Calculated properties

| compound | symmetry | theory | result | experiment |
|---|---|---|---|---|
| CsLa$_{5}$Ni$_{12}$Ge$_{12}$ | P2/c | r2SCAN meta-GGA | calculated bandgap energy 0.00 eV | - |
| B$_{2}$S$_{3}$ (boron sulfide) | R$\bar{3}$ | optB86b-vdW | calculated bandgap energy 0.94 eV | B2S3 (phase not stated): band gap = 3.7 eV |
| MoIr$_{2}$ | Cmcm | r2SCAN meta-GGA | K$_{0}$ 353 GPa | - |
| La$_{3}$Ga$_{4}$ClF | R3m | r²SCAN+rVV10 | density ρ 5.89 g/cc; energy above the convex hull of competing phases 65 meV atom⁻¹; cohesive energy 4.62 eV atom⁻¹; D(E$_{F}$) 0.49 per eV per atom | - |